Relaxed structures from a DFT study of Ge on Sb's site at the Sb core of the 30° Shockley partial in GaSb (F-43m)

They can include metastable forms and reference structures, such as a clean host or a free molecule. Learned potentials proposed many of the starting structures, and made any amorphous part.

The defect in the dipole's cell (Ga288GeSb287, charge -1), relaxed in r2SCAN:
576
Lattice="23.1983 -21.2788 1.0439 21.9976 21.2788 -0.9209 0 0 17.3492" pbc="T T T"
Sb 13.517 10.181 -0.388
Ga 31.086 11.1 -0.312
Sb 18.602 6.631 -0.197
Sb 26.133 6.628 -0.163
Ga 21.112 7.509 -0.162
Ga 28.628 7.516 -0.221
Sb 21.086 10.165 -0.176
Sb 28.604 10.168 -0.225
Ga 23.593 11.046 -0.17
Ga 16.043 11.054 -0.249
Sb 16.071 13.719 -0.219
Ga 26.097 14.586 -0.163
Sb 23.707 3.085 -0.078
Ga 18.661 3.975 -0.126
Ga 26.2 3.975 -0.105
Sb 23.595 13.702 -0.132
Ga 18.595 14.596 -0.143
Sb 26.13 17.241 -0.083
Sb 18.661 17.254 -0.055
Ga 21.186 18.152 -0.026
Sb 14.007 -0.533 0.149
Ga 16.435 0.43 0.058
Ga 23.822 0.431 0.052
Ga 13.853 -3.22 0.316
Ga 29.062 -3.094 0.264
Sb 31.691 -7.501 0.434
Sb 34.227 -3.875 0.434
Ga 11.618 -6.624 0.501
Ga 34.21 -6.561 0.535
Ge 11.625 -4.21 0.501
Sb 9.121 -7.55 0.641
Ga 6.627 -3.15 0.773
Ga 36.774 -3.034 0.929
Sb 6.658 -0.466 0.933
Ga 4.227 0.473 1.046
Sb 44.6 -0.46 1.181
Ga 42.125 0.446 1.246
Sb 4.572 3.117 1.306
Sb 36.935 -0.388 1.406
Ga 7.129 3.981 1.376
Sb 7.182 6.645 1.48
Ga 37.317 4.061 1.622
Sb 37.353 6.699 1.657
Ga 9.718 7.499 1.691
Sb 12.357 3.035 1.829
Sb 34.832 3.223 1.825
Ga 32.361 7.575 1.798
Sb 32.343 10.212 1.824
Ga 12.256 11.098 1.753
Ga 14.86 3.97 1.947
Sb 14.81 6.632 1.862
Sb 29.888 6.64 1.937
Sb 17.311 10.175 1.934
Ga 27.345 11.042 1.95
Sb 10.374 -0.716 1.998
Ga 29.946 3.984 2.005
Sb 22.373 6.624 2.015
Ga 17.327 7.515 1.956
Ga 24.875 7.506 2.006
Sb 24.846 10.159 1.994
Ga 19.827 11.053 1.99
Sb 19.842 13.711 2.029
Sb 27.341 13.691 1.984
Ga 22.354 14.595 2.048
Sb 32.519 -0.433 2.132
Sb 19.937 3.088 2.066
Sb 27.462 3.09 2.066
Ga 22.439 3.969 2.077
Sb 22.407 17.252 2.136
Ga 24.917 18.146 2.111
Sb 25.128 -0.454 2.211
Ga 12.726 0.421 2.246
Ga 20.085 0.437 2.242
Ga 27.619 0.436 2.168
Ga 22.769 -17.267 2.349
Sb 17.601 -0.456 2.286
Sb 20.264 -18.167 2.382
Sb 22.834 -14.611 2.43
Ga 25.345 -13.726 2.442
Ga 22.825 -6.642 2.44
Sb 22.765 -3.987 2.37
Ga 17.723 -3.112 2.391
Ga 25.267 -3.107 2.375
Ga 17.848 -13.704 2.494
Sb 17.85 -11.055 2.52
Sb 25.369 -11.068 2.473
Ga 20.348 -10.175 2.474
Ga 27.884 -10.187 2.52
Sb 20.324 -7.522 2.455
Sb 27.876 -7.527 2.493
Ga 15.299 -6.652 2.541
Sb 15.24 -4.003 2.455
Sb 30.351 -3.977 2.477
Ga 10.429 -3.354 2.465
Ga 32.861 -3.051 2.53
Ga 30.391 -6.638 2.575
Sb 32.941 -11.098 2.685
Ga 12.846 -10.191 2.655
Sb 12.816 -7.553 2.661
Sb 35.477 -7.5 2.74
Ga 34.809 0.71 2.661
Ga 7.834 -6.702 2.811
Sb 7.895 -4.064 2.875
Ga 38.011 -6.652 2.983
Ga 8.136 0.433 2.985
Sb 38.066 -3.99 3.071
Ga 40.616 -3.126 3.168
Sb 3.055 -0.462 3.218
Ga 0.584 0.452 3.286
Sb 40.89 -0.471 3.4
Ga 38.424 0.397 3.503
Sb 8.437 3.056 3.529
Sb 38.539 3.088 3.733
Ga 36.11 7.571 3.844
Ga 11 3.879 3.92
Sb 10.996 6.572 3.893
Ga 33.626 4.176 3.985
Sb 33.59 6.783 3.979
Ga 13.515 7.5 4.004
Sb 13.517 10.18 3.951
Ga 31.097 11.066 4.019
Sb 18.597 6.628 4.141
Ga 28.635 7.522 4.112
Sb 28.602 10.172 4.108
Ga 16.04 11.061 4.09
Sb 16.06 13.728 4.124
Sb 16.147 3.084 4.16
Sb 31.208 3.095 4.157
Ga 18.66 3.971 4.215
Ga 26.202 3.971 4.23
Sb 26.141 6.626 4.171
Ga 21.109 7.508 4.176
Sb 21.088 10.165 4.16
Ga 23.596 11.05 4.166
Sb 23.609 13.708 4.203
Ga 18.586 14.597 4.201
Ga 26.115 14.595 4.169
Sb 26.175 17.254 4.243
Ga 31.275 0.414 4.31
Sb 23.711 3.086 4.256
Sb 18.642 17.255 4.297
Ga 21.163 18.15 4.319
Sb 21.388 -0.452 4.395
Sb 28.805 -0.453 4.392
Ga 16.282 0.437 4.425
Ga 23.873 0.435 4.372
Sb 24.002 -18.163 4.511
Ga 26.525 -17.265 4.526
Ga 21.498 -3.106 4.528
Sb 13.786 -0.489 4.534
Ga 19.023 -17.271 4.57
Sb 19.083 -14.613 4.643
Sb 26.597 -14.607 4.614
Ga 21.584 -13.724 4.607
Sb 21.598 -11.067 4.639
Ga 24.104 -10.184 4.638
Sb 24.086 -7.527 4.619
Ga 26.596 -6.65 4.646
Ga 19.07 -6.644 4.626
Sb 19.006 -3.992 4.555
Sb 26.54 -3.995 4.567
Ga 14.001 -3.145 4.636
Ga 29.047 -3.099 4.608
Ga 29.122 -13.727 4.681
Sb 29.157 -11.062 4.703
Ga 16.603 -10.176 4.701
Sb 16.579 -7.53 4.687
Sb 14.115 -11.074 4.788
Ga 31.682 -10.178 4.826
Sb 31.697 -7.5 4.77
Ga 11.56 -6.64 4.835
Sb 11.506 -3.975 4.819
Sb 34.246 -3.877 4.768
Ga 34.218 -6.563 4.869
Sb 9.08 -7.568 4.968
Ga 6.696 -3.152 5.082
Ga 36.817 -3.078 5.245
Sb 6.926 -0.482 5.203
Ga 34.899 0.704 5.174
Ga 4.428 0.446 5.334
Sb 44.513 -0.46 5.553
Ga 42.036 0.448 5.634
Sb 4.599 3.107 5.631
Sb 37.183 -0.459 5.689
Ga 7.143 3.975 5.691
Sb 7.193 6.641 5.803
Ga 37.344 4.066 5.917
Sb 37.363 6.703 5.989
Ga 9.725 7.498 6.022
Sb 34.874 3.202 6.074
Ga 12.256 11.1 6.09
Sb 12.32 3.02 6.186
Sb 14.798 6.617 6.205
Ga 32.354 7.581 6.183
Sb 32.341 10.215 6.185
Ga 14.844 3.948 6.292
Ga 29.937 3.987 6.304
Sb 22.376 6.625 6.35
Sb 29.881 6.642 6.276
Ga 17.319 7.506 6.293
Ga 24.878 7.504 6.338
Sb 17.309 10.168 6.268
Sb 24.844 10.157 6.331
Ga 19.827 11.047 6.326
Ga 27.343 11.035 6.29
Sb 27.332 13.684 6.328
Sb 32.746 -0.376 6.412
Sb 19.945 3.09 6.402
Sb 27.455 3.089 6.406
Ga 22.445 3.97 6.414
Sb 19.847 13.705 6.361
Ga 22.36 14.594 6.379
Ga 24.931 18.153 6.43
Ga 20.117 0.439 6.538
Sb 22.42 17.252 6.46
Sb 17.639 -0.458 6.557
Sb 25.093 -0.458 6.577
Ga 27.57 0.435 6.551
Sb 20.249 -18.165 6.725
Ga 22.758 -17.266 6.691
Sb 22.761 -3.989 6.712
Ga 17.75 -3.112 6.719
Ga 25.262 -3.109 6.715
Sb 22.828 -14.609 6.77
Ga 17.856 -13.703 6.827
Ga 25.339 -13.718 6.781
Sb 25.369 -11.06 6.811
Ga 20.351 -10.175 6.814
Sb 20.324 -7.523 6.799
Sb 27.886 -7.517 6.83
Ga 22.824 -6.643 6.782
Sb 15.271 -4.013 6.799
Sb 30.374 -3.955 6.808
Ga 12.572 0.411 6.755
Sb 17.853 -11.055 6.86
Ga 27.887 -10.178 6.86
Ga 15.32 -6.665 6.861
Ga 30.405 -6.621 6.909
Ga 32.889 -3.012 6.851
Sb 32.943 -11.099 7.021
Ga 12.851 -10.217 6.962
Sb 12.836 -7.58 6.954
Sb 35.472 -7.498 7.082
Ga 10.32 -3.268 7.118
Ga 7.83 -6.726 7.164
Ga 38.002 -6.648 7.334
Sb 7.826 -4.086 7.255
Sb 38.046 -3.984 7.439
Ga 40.591 -3.114 7.519
Sb 3.113 -0.454 7.478
Ga 7.944 0.471 7.494
Ga 0.637 0.453 7.562
Sb 10.295 -0.676 7.748
Sb 40.768 -0.451 7.797
Ga 38.281 0.487 7.942
Sb 8.396 3.085 7.886
Sb 38.51 3.146 8.085
Sb 10.985 6.579 8.235
Ga 36.11 7.569 8.181
Ga 10.98 3.891 8.273
Ga 33.641 4.012 8.297
Sb 33.626 6.669 8.305
Ga 13.509 7.501 8.343
Sb 13.516 10.181 8.287
Sb 28.595 10.158 8.449
Ga 16.043 11.054 8.426
Ga 31.079 11.07 8.363
Sb 16.167 3.083 8.496
Sb 31.175 3.122 8.484
Ga 18.669 3.981 8.549
Sb 18.604 6.636 8.477
Sb 26.13 6.624 8.511
Ga 21.115 7.511 8.512
Ga 28.625 7.507 8.453
Sb 21.088 10.167 8.499
Ga 23.595 11.047 8.505
Sb 16.071 13.719 8.456
Sb 23.597 13.703 8.542
Ga 18.595 14.596 8.531
Ga 26.1 14.587 8.511
Ga 31.403 0.479 8.555
Sb 23.707 3.083 8.597
Ga 26.199 3.972 8.569
Sb 26.127 17.243 8.59
Sb 18.663 17.254 8.62
Ga 21.188 18.152 8.648
Sb 21.335 -0.452 8.748
Sb 28.91 -0.445 8.689
Ga 16.458 0.444 8.733
Ga 23.824 0.43 8.727
Sb 24.014 -18.163 8.839
Sb 14.016 -0.487 8.824
Ga 19.019 -17.267 8.916
Ga 26.536 -17.267 8.85
Sb 26.602 -14.609 8.942
Ga 21.581 -13.723 8.948
Sb 18.999 -3.989 8.903
Sb 26.55 -3.985 8.902
Ga 21.491 -3.105 8.869
Ga 29.061 -3.095 8.939
Sb 19.078 -14.609 8.985
Ga 29.129 -13.737 9.01
Sb 21.602 -11.066 8.977
Sb 29.158 -11.069 9.038
Ga 16.593 -10.184 9.039
Ga 24.108 -10.18 8.977
Sb 16.565 -7.533 9.032
Sb 24.095 -7.524 8.956
Ga 19.059 -6.644 8.967
Ga 26.605 -6.643 8.982
Ga 14.038 -3.152 8.981
Sb 14.095 -11.062 9.133
Sb 31.691 -7.501 9.108
Sb 34.226 -3.875 9.108
Ga 31.681 -10.18 9.162
Ga 11.616 -6.826 9.175
Ga 34.209 -6.561 9.21
Sb 11.626 -4.213 9.18
Sb 9.082 -7.578 9.315
Ga 6.619 -3.137 9.444
Ga 36.774 -3.034 9.604
Sb 6.657 -0.457 9.607
Ga 4.221 0.475 9.72
Sb 44.601 -0.46 9.855
Ga 42.125 0.445 9.921
Sb 4.57 3.118 9.98
Sb 36.935 -0.388 10.081
Ga 7.127 3.984 10.051
Sb 7.181 6.648 10.154
Ga 37.317 4.061 10.298
Sb 37.353 6.699 10.335
Ga 9.718 7.498 10.367
Ga 12.256 11.098 10.428
Sb 12.36 3.038 10.507
Sb 34.831 3.224 10.501
Sb 14.81 6.633 10.537
Ga 32.362 7.571 10.474
Sb 32.343 10.208 10.504
Ga 14.864 3.972 10.624
Sb 29.888 6.638 10.613
Ga 17.328 7.516 10.631
Sb 17.312 10.176 10.609
Ga 27.344 11.039 10.627
Sb 10.37 -0.684 10.677
Sb 19.939 3.089 10.742
Sb 27.462 3.089 10.741
Ga 29.947 3.983 10.68
Sb 22.374 6.624 10.69
Ga 24.876 7.505 10.681
Sb 24.845 10.159 10.67
Ga 19.828 11.053 10.665
Sb 19.843 13.712 10.704
Sb 27.338 13.69 10.661
Ga 22.355 14.595 10.723
Sb 32.519 -0.433 10.807
Ga 27.62 0.435 10.843
Ga 22.441 3.97 10.753
Sb 22.409 17.252 10.811
Ga 24.919 18.147 10.79
Sb 25.128 -0.454 10.886
Ga 12.738 0.428 10.943
Ga 20.09 0.439 10.918
Ga 22.769 -17.268 11.023
Sb 22.764 -3.987 11.048
Sb 17.605 -0.453 10.966
Sb 20.264 -18.167 11.057
Sb 22.834 -14.612 11.104
Ga 25.345 -13.726 11.116
Sb 25.369 -11.068 11.148
Ga 20.35 -10.176 11.148
Sb 20.327 -7.523 11.132
Ga 22.827 -6.641 11.115
Ga 17.747 -3.108 11.073
Ga 25.266 -3.107 11.05
Ga 17.848 -13.705 11.17
Sb 17.852 -11.057 11.197
Ga 27.884 -10.187 11.195
Sb 27.876 -7.527 11.168
Ga 15.313 -6.662 11.212
Sb 15.268 -4.008 11.164
Sb 30.35 -3.977 11.152
Ga 32.861 -3.051 11.204
Ga 12.852 -10.214 11.337
Ga 30.391 -6.638 11.25
Ga 10.352 -3.273 11.305
Ga 34.81 0.71 11.335
Sb 32.941 -11.098 11.36
Sb 12.833 -7.575 11.371
Sb 35.477 -7.5 11.414
Ga 7.835 -6.714 11.508
Sb 7.849 -4.071 11.561
Ga 38.01 -6.652 11.657
Sb 38.066 -3.991 11.745
Ga 8.117 0.444 11.669
Ga 40.617 -3.126 11.842
Sb 3.056 -0.462 11.894
Ga 0.583 0.452 11.96
Sb 40.891 -0.471 12.074
Ga 38.424 0.396 12.177
Sb 8.435 3.063 12.205
Sb 38.539 3.088 12.408
Ga 36.111 7.572 12.524
Ga 11.002 3.878 12.601
Sb 10.995 6.572 12.568
Sb 13.517 10.18 12.625
Ga 33.626 4.177 12.661
Sb 33.59 6.784 12.656
Ga 13.514 7.499 12.68
Ga 31.097 11.066 12.7
Sb 16.147 3.084 12.836
Sb 31.208 3.095 12.833
Sb 18.597 6.628 12.816
Sb 26.142 6.626 12.846
Ga 28.636 7.522 12.787
Sb 21.088 10.165 12.835
Sb 28.602 10.172 12.786
Ga 23.596 11.05 12.843
Ga 16.04 11.061 12.766
Sb 16.06 13.728 12.798
Sb 23.711 3.086 12.932
Ga 18.66 3.97 12.89
Ga 26.202 3.971 12.905
Ga 21.109 7.508 12.851
Sb 23.608 13.707 12.878
Ga 18.586 14.597 12.876
Ga 26.115 14.594 12.85
Sb 26.172 17.253 12.926
Ga 23.874 0.435 13.048
Ga 31.275 0.414 12.986
Sb 18.642 17.255 12.971
Ga 21.164 18.15 12.994
Sb 21.389 -0.452 13.072
Sb 28.805 -0.453 13.067
Ga 16.281 0.436 13.105
Sb 24.001 -18.162 13.185
Ga 19.023 -17.271 13.245
Ga 26.525 -17.264 13.202
Sb 19.005 -3.991 13.245
Sb 26.54 -3.995 13.242
Ga 21.497 -3.105 13.207
Sb 13.784 -0.489 13.227
Sb 19.083 -14.613 13.319
Sb 26.597 -14.606 13.289
Ga 21.584 -13.724 13.282
Sb 21.598 -11.067 13.315
Ga 24.104 -10.183 13.313
Sb 24.086 -7.527 13.295
Ga 26.596 -6.65 13.322
Ga 19.071 -6.644 13.302
Ga 14.001 -3.145 13.335
Ga 29.046 -3.098 13.283
Ga 29.121 -13.727 13.356
Sb 29.157 -11.061 13.378
Ga 16.602 -10.175 13.377
Sb 16.579 -7.529 13.37
Sb 31.697 -7.5 13.444
Sb 34.246 -3.877 13.442
Sb 14.115 -11.074 13.478
Ga 31.682 -10.178 13.501
Ga 11.561 -6.639 13.532
Ga 34.218 -6.563 13.543
Sb 11.51 -3.974 13.571
Sb 9.08 -7.567 13.662
Ga 6.691 -3.15 13.789
Ga 34.899 0.704 13.848
Ga 36.817 -3.078 13.919
Sb 6.923 -0.481 13.888
Ga 4.426 0.447 14.012
Sb 44.513 -0.46 14.228
Ga 42.036 0.448 14.309
Sb 4.599 3.107 14.307
Sb 37.183 -0.459 14.363
Ga 7.143 3.974 14.372
Sb 7.193 6.641 14.479
Ga 37.344 4.065 14.593
Sb 34.874 3.202 14.749
Sb 37.363 6.702 14.667
Ga 9.725 7.499 14.697
Ga 12.256 11.1 14.765
Sb 12.319 3.013 14.863
Sb 14.797 6.615 14.88
Ga 32.354 7.587 14.859
Sb 17.308 10.167 14.943
Sb 32.343 10.221 14.865
Ga 14.84 3.946 14.969
Ga 29.937 3.99 14.979
Sb 22.376 6.624 15.025
Sb 29.882 6.645 14.952
Ga 17.317 7.504 14.969
Ga 24.877 7.504 15.014
Sb 24.844 10.156 15.006
Ga 19.826 11.046 15.001
Ga 27.343 11.036 14.968
Sb 19.846 13.704 15.036
Sb 27.333 13.684 15.006
Sb 32.746 -0.375 15.087
Sb 19.943 3.088 15.077
Sb 27.455 3.09 15.082
Ga 22.443 3.97 15.089
Ga 22.358 14.593 15.054
Sb 22.418 17.251 15.136
Ga 24.928 18.152 15.112
Sb 17.635 -0.461 15.236
Ga 20.113 0.438 15.213
Ga 27.57 0.436 15.226
Sb 25.093 -0.457 15.253
Sb 20.249 -18.165 15.4
Ga 22.758 -17.266 15.366
Sb 22.828 -14.609 15.445
Sb 22.761 -3.989 15.39
Ga 17.725 -3.115 15.402
Ga 25.262 -3.109 15.391
Ga 17.855 -13.7 15.502
Ga 25.339 -13.718 15.456
Sb 17.852 -11.052 15.537
Sb 25.369 -11.06 15.485
Ga 20.349 -10.174 15.489
Ga 27.887 -10.178 15.535
Sb 20.322 -7.522 15.477
Sb 27.886 -7.517 15.505
Ga 15.305 -6.652 15.533
Ga 22.822 -6.643 15.458
Sb 15.242 -4.002 15.514
Sb 30.375 -3.955 15.483
Ga 32.89 -3.012 15.526
Ga 12.559 0.405 15.455
Ga 12.847 -10.191 15.644
Ga 30.405 -6.621 15.583
Sb 32.943 -11.099 15.696
Sb 12.823 -7.555 15.664
Sb 35.472 -7.498 15.756
Ga 7.826 -6.715 15.861
Sb 7.854 -4.08 15.939
Ga 38.002 -6.648 16.009
Ga 10.392 -3.345 15.953
Sb 38.046 -3.984 16.113
Ga 40.591 -3.115 16.194
Sb 3.112 -0.455 16.155
Ga 0.637 0.453 16.238
Ga 7.96 0.461 16.178
Sb 10.295 -0.709 16.428
Sb 40.768 -0.451 16.471
Ga 38.282 0.486 16.617
Sb 8.398 3.08 16.563
Sb 38.511 3.145 16.76
Ga 10.979 3.891 16.947
Sb 10.985 6.579 16.909
Ga 36.109 7.576 16.856
Ga 33.641 4.015 16.972
Sb 33.626 6.671 16.98
Ga 13.508 7.501 17.017
Ga 31.403 0.481 17.229
Sb 16.16 3.074 17.171
Sb 31.175 3.124 17.158
Sb 21.334 -0.452 17.422
Sb 28.91 -0.444 17.364
Sb 24.014 -18.163 17.514
Ga 26.536 -17.267 17.527
Ga 21.486 -3.105 17.543
Ga 19.019 -17.266 17.591
Sb 26.602 -14.609 17.617
Ga 21.581 -13.722 17.623
Sb 24.094 -7.524 17.631
Ga 19.05 -6.642 17.642
Sb 18.993 -3.988 17.578
Sb 26.551 -3.985 17.577
Sb 19.079 -14.609 17.659
Ga 29.129 -13.738 17.686
Sb 21.602 -11.065 17.652
Sb 29.158 -11.069 17.713
Ga 16.589 -10.174 17.714
Ga 24.107 -10.181 17.652
Sb 16.555 -7.525 17.706
Ga 26.604 -6.643 17.657
Sb 14.092 -11.056 17.807
Ga 31.681 -10.18 17.836
